Simulation summary

* solid W(NtBu)2(py)2Cl2, molecular crystal, space group Pna21, 4 formula units per primitive cell: r2SCAN+rVV10//rev-vdW-DF2 (remark: the same calculation in rev-vdW-DF2 missed its lab check on differences between like compounds) vibrationless sublimation energy Δ_subE at 0 K 159.3 kJ/mol, ΔH_subl at 298 K (est., static energy less 2RT) 154.3 kJ/mol
* hydroxylated monoclinic ZrO2(-111), with 4.5 bridging OH per nm², carrying the product of O-H* + MoO2Cl2 → O-MoO2Cl* + HCl, reaction MoO2Cl* + H2 → MoHO2* + HCl, in-plane cell area 1.33 nm², pressure of the gas 10 Pa: transition-state theory on HSE06-D3(BJ)//r2SCAN+rVV10 (remark: not checked against measurements; the precursor's own reaction is doubtful) activation energy for reaction out of the adsorbed state from the Arrhenius equation at 250 °C 1.65 eV, lg(k/s⁻¹) for the reaction starting from the adsorbed state, 250 °C -4.2, decadic logarithm of the reverse reaction rate constant, k in s⁻¹, at 250 °C 9.8, E_a,des of the gaseous product at 250 °C (Arrhenius) 0.23 eV, log10[k_des(product) (s⁻¹)] at 250 °C 12.6, log10 of the reaction probability at 250 °C -17.2
* the aqueous oxidation of the Al-Sb bond of Al(OH)2(H2O)-SbH2 (a cluster model of AlSb) by H2O2, 3 further explicit waters, etchant at 1 mol/L, multistep oxidation: LC-ωPBE-D3(BJ)/SMD//B3LYP-D4 (remark: this method missed its lab check; includes the metal's uptake of water; the metal may hold too few waters) ΔG of the reactant complex vs. separated reactants (25 °C) -2.0 kJ/mol, ΔG‡(TS1) vs. separated reactants (Al–O formation, 25 °C) 13.5 kJ/mol, Gibbs free energy of the first intermediate (bond intact, new non-water ligand on the metal) relative to the separated reactants at 25 °C 11.7 kJ/mol, free energy at 25 °C of the second activated complex (3 hydrogen transfers) relative to the sum of the individual reactant free energies 32.0 kJ/mol, Gibbs free energy of the second intermediate (bond intact, new non-water ligand on the metal) relative to the separated reactants at 25 °C 0.4 kJ/mol, Gibbs energy of the third transition state relative to the separated reactants (Sb-O forms, Al-Sb breaks, O-O breaks and H transfer, 25 °C) 63.8 kJ/mol
* A15 trivanadium silicide (Pm-3n, cubic): rev-vdW-DF2 ω_max (no LO–TO splitting) 346 cm-1, zero-point energy 0.041 eV atom⁻¹, molar vibrational entropy at 298 K (per mole of formula units) 104.9 J/(mol K)
* amorphous Al2O3 slab terminated by 7.2 F per nm², reaction F* + HfCl4 → Cl* + HfFCl3, in-plane cell area 1.11 nm², pressure of the gas 10 Pa: transition-state theory on optB88-vdW//r2SCAN+rVV10 (remark: r2SCAN+rVV10 missed its lab check on sticking probabilities; a higher saddle may lie on the way; a lower path may exist; includes a rearrangement of the surface; one patch of a glass that a learned potential made; other bonds change too; the saddle may be that of another motion; the slab has a lower form; with estimated vibrations) activation energy for reaction out of the adsorbed state from the Arrhenius equation at 250 °C 0.75 eV, lg(k/s⁻¹) for the reaction starting from the adsorbed state, 250 °C 5.7
* Si(100)-2×1 fully covered by H–Si–Si–OH dimers with the same orientation along the row, reaction O-[C3H9Si]* + MoO2Cl2 → O-MoOCl2(O[C3H9Si])* at a full inhibitor layer of (dimethylamino)trimethylsilane (bound by SiMe3(NMe2) + H* → SiC3H9* + C2H7N; 3.4 per nm²), less one molecule per cell,, in-plane cell area 1.18 nm², pressure of the gas 10 Pa: transition-state theory on HSE06-D3(BJ)//r2SCAN+rVV10 (remark: not checked against measurements; with estimated vibrations) lg(k/s⁻¹) for the reaction starting from the adsorbed state, 400 °C -0.3
* the reaction SiH2Cl2* → SiHCl2* + H* on Ni/Si-terminated NiSi(111) precovered with 2.6 Si per nm², 1.16 nm² cell: RPBE//rev-vdW-DF2 activation energy of the reverse reaction from the separately adsorbed products 1.24 eV, E_TS relative to the gas-phase reactant 0.71 eV
* GaP (gallium monophosphide) (F-43m, cubic), carbon replacing phosphorus at the intrinsic stacking fault on the (111) plane, q = -1, with respect to the same defect in the bulk on the polar fault's low-energy side: r2SCAN (VASP) (remark: not checked against measurements; uncertain by about 0.005 eV from the potential step across the fault) site energy at 0.4 Å from the fault center toward the anion face (hexagonal stacking) 0.055 eV, site energy at 2.8 Å from the fault center toward the cation face (hexagonal stacking) 0.040 eV, segregation energy E_seg (negative if favorable) in locally cubic stacking, 3.6 Å from the fault center on the anion-face side 0.018 eV, segregation energy in a cubic-stacked layer 5.9 Å from the fault centre towards the cation face 0.003 eV, segregation energy E_seg (negative if favorable) in locally cubic stacking, 9.9 Å from the fault center on the anion-face side 0.003 eV
* a-SiO2 with a surface OH coverage of 4.1 per nm², Mo(CO)6 adsorbed on a full inhibitor layer of benzotriazole (bound by benzotriazole + OH* → C6H4N3* + H2O; 2.1 per nm²), less one molecule per cell,, 1.45 nm² periodic slab model: transition-state theory on rev-vdW-DF2//r2SCAN+rVV10 (remark: not checked against measurements; one patch of a glass that a learned potential made; the reference layer relaxed to a lower form; the slab has a lower form; with estimated vibrations) k_B T² d ln k_des/dT for molecular desorption at 250 °C 0.38 eV, log10 of the molecular desorption rate constant in s⁻¹ at 150 °C 11.8, log10 of the molecular desorption rate constant in s⁻¹ at 250 °C 12.7
* C dangling bond (three Si back bonds) near the interface of SiO2 with the polar faces of 4H-SiC, 0.8 Å into the 4H-SiC from interface 2, the C face, (000-1), of 4H-SiC against SiO2, total charge -1, reaction: C-H + H in a bond of the channel → bare C + H2: r2SCAN + harmonic transition-state theory (remark: one path at one site in one model; the bonds that change differ from those named; an end point may not be fully relaxed; a higher saddle may be missing; more than one step, with one saddle converged; the reactants have a lower arrangement; only H's modes are counted, with one too many at the saddle; no tunnelling; the same calculation in HSE06 missed its lab check) hydrogen-to-deuterium isotope effect on the forward reaction rate at 125 °C 0.9, hydrogen-to-deuterium isotope effect on the forward reaction rate at 400 °C 1.0
* β-trisilicon tetranitride, interstitial Pt atom (Pt_i), charge -1, spin 1/2, about C3h symmetry, nucleus: Si with 4 N at 1.73 to 1.74 Å, 6.06 Å from the atom with the most spin, mean of 6 alike: DD-PBE0 on HSE06 geometries (remark: this charge is never the stable one) site spin magnetisation (Voronoi-cell integration) 0.000 electrons
* NiAl (nickel monoaluminide) (Pm-3m, cubic), tungsten on an aluminum site at an antiphase domain boundary lying on (112), displacement vector 1/2[11-1]: r2SCAN (remark: not checked against measurements) segregation energy at the site closest to the fault plane (negative = bound) -0.541 eV
* wurtzite GaN containing 41.7 at.% erbium relative to total cations, zero pressure, one Ga28Er20N48 SQS: PBEsol (remark: not checked against measurements) open-circuit LA velocity along c, v_L^D 5.25 km/s
* reaction Ti(N(CH3)2)(Cp)* → Ti(Cp)* + N(CH3)2* on N/Ti-terminated TiN(100): rev-vdW-DF2 (remark: this method puts whole depositions too far uphill) energy change of the surface reaction, each species adsorbed on its own 1.58 eV
* reaction MoCp2* + O* → Mo(cyclo[CCHCHCHCH])(Cp)* + OH* on Mo(110): RPBE//rev-vdW-DF2 (remark: this method puts whole depositions too far uphill) energy change of the surface reaction, each species adsorbed on its own 0.44 eV
* PtAl (P213, cubic), platinum-on-aluminum-site plus aluminum monovacancy pair: PBEsol (remark: not checked against measurements) pair binding energy for Al vacancy and Pt on Al's site (positive if bound) 0.29 eV